First-principles data

With r2SCAN meta-GGA, we obtain for the (0001) surface plane of Sc3LiSb2Te2 (R-3m) a surface formation energy of 0.28 J m⁻². With r2SCAN meta-GGA, we obtain for the (001) surface plane of TaTiN2 (P4/mmm) a surface formation energy of 1.48 J m⁻². Calculations on the (010) surface plane of Mg4KP3 (Cmcm) with r2SCAN meta-GGA yield a surface formation energy of 0.52 J m⁻². With r2SCAN meta-GGA, we obtain for the (11-22) surface plane of Al6Nb3ZrSc4 (P6mm) a surface formation energy of 1.79 J m⁻². With r2SCAN meta-GGA, we obtain for the (001) surface of Ta3VP4 (Pmm2) a surface formation energy of 2.38 J m⁻². With r2SCAN meta-GGA, we obtain for the (0001) surface plane of Ru4B3 (P63mc) a surface formation energy of 2.72 J m⁻². With r2SCAN meta-GGA, we obtain for the (21-30) surface plane of NiAs-type PbPt a surface formation energy of 0.77 J m⁻². Calculations on the (105) surface plane of AlRe5WV3 (P4mm) with r2SCAN meta-GGA yield a surface formation energy of 3.29 J m⁻². With r2SCAN+rVV10, we obtain for the (110) surface of Bi23MoAs8Te24 (Cm) a surface formation energy of 0.38 J m⁻². Calculations on the (21-31) surface plane of Ti5Si3C (P63/mcm) with r2SCAN meta-GGA yield a surface formation energy of 2.43 J m⁻². With r2SCAN+rVV10, we obtain for the (331) surface of Ru2ZrGe (Fm-3m) a surface formation energy of 2.71 J m⁻². Calculations on the (21-30) surface of K3Na3Ge4O (P63mc) with r2SCAN meta-GGA (remark: perhaps lowered by a distortion) yield a surface formation energy of 0.31 J m⁻². With r2SCAN meta-GGA, we obtain for the (001) surface plane of Pt2ReTa4 (P4/nmm) a surface formation energy of 2.12 J m⁻². Calculations on the (110) surface plane of ordered Ba1.5Ca0.5LaFe3O8 (P4mm) with r2SCAN+U yield a surface formation energy of 1.20 J m⁻². With r2SCAN meta-GGA, we obtain for the (201) surface plane of GaScLa2O6 (P21/c) a surface formation energy of 1.33 J m⁻². Calculations on the (20-1) surface plane of Sn2GeO6 (P21/c) with r2SCAN+rVV10 yield a surface formation energy of 1.73 J m⁻². Calculations on the (11-20) surface plane of SnBa4O6 (R-3c) with r2SCAN meta-GGA yield a surface formation energy of 0.67 J m⁻². With r2SCAN meta-GGA, we obtain for the (10-11) surface plane of Al3FeZrSc (R3m) a surface formation energy of 1.60 J m⁻². With r2SCAN meta-GGA, we obtain for the (001) surface of Sc2HfN3 (Immm) a surface formation energy of 1.53 J m⁻². With r2SCAN meta-GGA, we obtain for the (100) surface of W2P (P21/m) a surface formation energy of 2.30 J m⁻². With r2SCAN+rVV10, we obtain for the (001) surface plane of TaHfSe4 (P2/m) a surface formation energy of 0.18 J m⁻². With r2SCAN+rVV10, we obtain for the (210) surface of Cs3SbS4 (Pnma) a surface formation energy of 0.29 J m⁻². With r2SCAN+rVV10, we obtain for the (02-21) surface plane of RuY2Te2 (P-3m1) (remark: perhaps lowered by a distortion) a surface formation energy of 0.36 J m⁻². With r2SCAN meta-GGA, we obtain for the (11-23) surface plane of UTe15O48 (R-3) (remark: may be polar) a surface formation energy of 1.41 J m⁻². Calculations on the (112) surface plane of Ir2LuGe2 (P4/nmm) with r2SCAN meta-GGA yield a surface formation energy of 1.31 J m⁻². Calculations on the (221) surface of ScNi4Ge2 (P42/mnm) (no spin) with r2SCAN meta-GGA yield a surface formation energy of 1.71 J m⁻². Calculations on the (21-30) surface plane of Zr2Cu3KO6 (P63/mcm) with r2SCAN meta-GGA (remark: perhaps lowered by a distortion) yield a surface formation energy of 0.90 J m⁻². Calculations on the (114) surface plane of BiPb3Cd2 (I41/amd) with r2SCAN meta-GGA yield a surface formation energy of 0.33 J m⁻². With r2SCAN meta-GGA, we obtain for the (001) surface plane of Sn2RhMg (C2/m) a surface formation energy of 0.96 J m⁻². Calculations on the (001) surface plane of monoclinic BiLaOS2 with r2SCAN+rVV10 yield a surface formation energy of 0.27 J m⁻². With r2SCAN+rVV10, we obtain for the (13-41) surface of Cs6PdI4 (R-3c) (remark: perhaps lowered by a distortion) a surface formation energy of 0.21 J m⁻². With r2SCAN meta-GGA, we obtain for the (20-21) surface plane of Al4SiC4 (P63mc) (remark: may be polar) a surface formation energy of 2.07 J m⁻².